According to LAK on r2SCAN geometries, an In atom (bonded to 6 O; 2.60 Å from the defect) at interstitial H (charge +1; as a hydroxyl; nearest metals Ga at 2.5 Å, In at 2.6 Å, In at 2.8 Å, Zn at 2.8 Å and Ga at 2.8 Å) in InGaZnO4 (amorphous) (remark: such values missed their lab check, which had only other elements; a learned potential made the glass) has a ¹¹⁵In NMR quadrupolar coupling parameter C_Q of 160 MHz.